NdCd$_{4}$O(BO$_{3}$)$_{3}$ [Cm] | HSE06 (remark: 4f levels left out) | calculated E$_{g}$: 3.65 eV